Hg2Zn3SeTe4 (R3m), cell parameters taken from Cd2Zn3SeTe4 by HISS -> calculated band gap 0.71 eV
AgBPbO4 (I-4) by MACE-MPA-0 (machine-learned potential) -> elastic constant C44 16.85 GPa, Poisson's ratio (Hill average) 0.407, longitudinal speed of sound in a polycrystal 3.737 km/s, transverse speed of sound in a polycrystal 1.481 km/s, elastic Debye temperature 204.5 K